First-principles data

Fe4Co3Pd in I4/mmm by HSE12s → density of states within about 0.4 eV of the Fermi level 0.377 states/eV per atom, spin polarisation near the Fermi level -45.07 %, largest spin moment on one atom 3.555 μB